Within RPBE, YScInN3 (Cmmm) (remark: doubtful: it includes the strain energy of another functional's geometry) is found to have an energy relative to the ordered I4mm structure of 12.32 meV per atom.